{"formula": "Si(100)-(2×1):H with one H per dimer atom versus amorphous SiO2 with 4.1 OH nm⁻²", "case": "initial uptake of HfI4 with no inhibitor, at 10 Pa precursor", "xc": "transition-state theory on rev-vdW-DF2//r²SCAN+rVV10 (no better than guessing on published processes)", "remark": "this method missed its lab check on sticking probabilities; first steps on ideal surfaces, not a film's selectivity; one patch of a glass that a learned potential made; the limits are for a further step that takes 1 s or no time; the reference surface relaxed to a lower form; the slab has a lower form; this approach missed its lab check on selectivity", "lower limit of log10 of the uptake rate on H-terminated Si over that on SiO2 (150 °C)": -20.3, "lower limit of log10 of the uptake rate on H-terminated Si over that on SiO2 (250 °C)": -17.4, "lower limit of log10 of the uptake rate on H-terminated Si over that on SiO2 (350 °C)": -15.3, "upper limit of log10 of the uptake rate on H-terminated Si over that on SiO2 (150 °C)": -12.4, "upper limit of log10 of the uptake rate on H-terminated Si over that on SiO2 (250 °C)": -11.1, "upper limit of log10 of the uptake rate on H-terminated Si over that on SiO2 (350 °C)": -10.0}